Crystal, Symmetry, Method, Formation enthalpy [eV per atom]
LaInSe2, "R3m, no. 160", HSE06, -1.49